First-principles data

r2SCAN+U+rVV10 predicts that TiSnO4 (I41md) (ISPIN = 1) has a density of 5.69 g/cm³. DFT (r2SCAN) predicts that BaCe2O4 (Pnma) has a density of 6.58 g/cm³, an energy above competing phases of -35 meV/atom, a cohesive energy of 6.48 eV/atom and a states at Fermi level of 0.05 per eV per atom. DFT (r2SCAN) gives Bi7CuV8O32 (P1) a density of 6.39 g/cm³, an energy above competing phases of 47 meV/atom and a cohesive energy of 5.11 eV/atom. r2SCAN+rVV10 gives CdC4N2H4Cl2 (C2/m) a density of 2.67 g/cm³, an energy above competing phases of 196 meV/atom and a cohesive energy of 4.47 eV/atom. DFT (r2SCAN) gives Ba2InO3F (P4/nmm) a density of 6.24 g/cm³, an energy above competing phases of -20 meV/atom and a cohesive energy of 5.08 eV/atom. DFT (r2SCAN) predicts that Cu5Nb24S40 (Cm) has a density of 5.05 g/cm³, an energy above competing phases of 60 meV/atom, a cohesive energy of 5.41 eV/atom and a states at Fermi level of 0.24 per eV per atom. r2SCAN+rVV10 gives Ba4Bi2O (I4mm) a density of 6.28 g/cm³, an energy above competing phases of -60 meV/atom and a cohesive energy of 4.12 eV/atom. r2SCAN+U gives orthorhombic CaTiO3 (Pnma) a density of 4.04 g/cm³ and an energy above competing phases of -31 meV/atom. Measurements on it find a density of 4 g/cm³ (perovskite, specific gravity). DFT (r2SCAN) predicts that Ba2Hf7O16 (R-3) has a density of 9.14 g/cm³, an energy above competing phases of 46 meV/atom and a cohesive energy of 7.46 eV/atom. DFT (r2SCAN) gives KN3O4 (P21/c) a density of 2.24 g/cm³, an energy above competing phases of 251 meV/atom and a cohesive energy of 3.77 eV/atom. In the lab, KN3O4 (P21/c) shows a density of 2.201 g/cm³. r2SCAN+rVV10 gives rock-salt EuO a density of 8.82 g/cm³, an energy above competing phases of -126 meV/atom, a cohesive energy of 5.74 eV/atom and a states at Fermi level of 0.51 per eV per atom. In the lab, it shows a density of 8.16 g/cm³ (cubic, theoretical density). r2SCAN+D4 gives CdI2-type IrTe2 a density of 10.14 g/cm³ and a states at Fermi level of 0.57 per eV per atom. Measurements on IrTe2 (P-3m1) find a density of 10.3 g/cm³ (X-ray density). r2SCAN+rVV10 predicts that BaCuSiTe3 (Pc) has a density of 5.46 g/cm³, an energy above competing phases of 14 meV/atom and a cohesive energy of 3.90 eV/atom. Measurements on BaCuSiTe3 (monoclinic) find a density of 5.444 g/cm³ (from X-ray cell). DFT (r2SCAN) predicts that ordered GeSe0.75S0.25 (Pmn21) has a density of 5.03 g/cm³, an energy above competing phases of 94 meV/atom and a cohesive energy of 3.42 eV/atom. DFT (r2SCAN) gives In3AsS3 (R3m) a density of 4.59 g/cm³ and a cohesive energy of 3.32 eV/atom. DFT (r2SCAN) gives Gd3Pt4Zn4 (Immm) a density of 11.98 g/cm³, an energy above competing phases of 1 meV/atom, a cohesive energy of 4.64 eV/atom and a states at Fermi level of 0.45 per eV per atom. DFT (r2SCAN) gives ZrCoZn (Imma) a density of 7.80 g/cm³, an energy above competing phases of 75 meV/atom, a cohesive energy of 4.20 eV/atom and a states at Fermi level of 0.66 per eV per atom. DFT (r2SCAN) gives Sc4SbTe3 (P63/mmc) a density of 5.53 g/cm³, an energy above competing phases of -4 meV/atom, a cohesive energy of 4.48 eV/atom and a states at Fermi level of 0.50 per eV per atom. DFT (r2SCAN) predicts that HfCoGe2 (P4/nmm) has a density of 10.07 g/cm³, an energy above competing phases of 38 meV/atom, a cohesive energy of 5.15 eV/atom and a states at Fermi level of 0.40 per eV per atom. DFT (r2SCAN) predicts that TiGaSi (Cmcm) has a density of 5.39 g/cm³, an energy above competing phases of 25 meV/atom, a cohesive energy of 4.57 eV/atom and a states at Fermi level of 0.50 per eV per atom. DFT (r2SCAN) gives hexagonal close-packed Mg (ISPIN = 1) a density of 1.80 g/cm³, a cohesive energy of 1.71 eV/atom and a states at Fermi level of 0.363 per eV per atom. Measurements on Mg (P63/mmc) find a density of 1.8 g/cm³ and a cohesive energy of 1.53 eV per atom (sublimation energy). r2SCAN+rVV10 gives DyCoSn2 (P4/nmm) a density of 8.89 g/cm³, an energy above competing phases of 95 meV/atom and a states at Fermi level of 0.30 per eV per atom. r2SCAN+U predicts that MgNiGeO4 (Imma) has a density of 5.21 g/cm³ and an energy above competing phases of -9 meV/atom. DFT (r2SCAN) predicts that Y2CTe (R-3m) has a density of 5.88 g/cm³, an energy above competing phases of 6 meV/atom, a cohesive energy of 5.62 eV/atom and a states at Fermi level of 0.08 per eV per atom.